Computed values

With r2SCAN+rVV10, we obtain for a short-circuited TiN(111)/ZrO2(001)/TiN(111) capacitor with a polar Pca2_1 film and Ti-terminated electrodes (8 cation planes thick, rock-salt TiN strained to fit the film, abrupt single-domain model, polarization counted from cubic fluorite, polarized from bottom to top, with one O moved from the film's outermost layer into the electrode at the bottom interface, one per 80 Å², neutral cell, planes counted from the interface that the polarization points away from) (remark: not checked against measurements; an electrode reconstructed; the defect may be spread over several sites) an out-of-plane polar cation–anion displacement in cation layer 2 of 0.24 Å, an out-of-plane polar cation–anion displacement in cation layer 3 of 0.25 Å, an out-of-plane polar cation–anion displacement in cation layer 4 of 0.25 Å, an out-of-plane polar cation–anion displacement in cation layer 5 of 0.25 Å, an out-of-plane polar cation–anion displacement in cation layer 6 of 0.24 Å and an out-of-plane polar cation–anion displacement in cation layer 7 of 0.23 Å.
With r2SCAN+rVV10, we obtain for a shorted metal-ferroelectric-metal structure of Pca2_1 Hf0.5Zr0.5O2(001) with W(110) as top and bottom electrodes (8 cation planes thick, ordered alloy, bcc W strained to fit the film, single domain, polarization counted from cubic fluorite, with Sn in place of all the outermost cations at its top interface, polarized away from the top interface, planes counted from the interface that the polarization points away from) (remark: not checked against measurements; an interface reacted) an out-of-plane polar cation–anion displacement in cation layer 2 of 0.25 Å, an out-of-plane polar cation–anion displacement in cation layer 3 of 0.27 Å, an out-of-plane polar cation–anion displacement in cation layer 4 of 0.27 Å, an out-of-plane polar cation–anion displacement in cation layer 5 of 0.28 Å, an out-of-plane polar cation–anion displacement in cation layer 6 of 0.28 Å and an out-of-plane polar cation–anion displacement in cation layer 7 of 0.28 Å.
Calculations on a short-circuited RuO2(100)/ZrO2(001)/RuO2(100) capacitor with a polar Pca2_1 film and O-terminated electrodes (8 cation planes thick, rutile RuO2 strained to fit the film, abrupt single-domain model, polarization counted from cubic fluorite, polarized from bottom to top, with one O moved from the film's outermost layer into the electrode at the top interface, one per 80 Å², neutral cell, planes counted from the interface that the polarization points away from) with r2SCAN+rVV10 (remark: not checked against measurements; an electrode reconstructed; the film's middle turned into the tetragonal phase) yield an out-of-plane polar cation–anion displacement in cation layer 2 of -0.04 Å, an out-of-plane polar cation–anion displacement in cation layer 3 of -0.01 Å, an out-of-plane polar cation–anion displacement in cation layer 4 of -0.01 Å, an out-of-plane polar cation–anion displacement in cation layer 5 of -0.01 Å, an out-of-plane polar cation–anion displacement in cation layer 6 of -0.02 Å and an out-of-plane polar cation–anion displacement in cation layer 7 of 0.03 Å.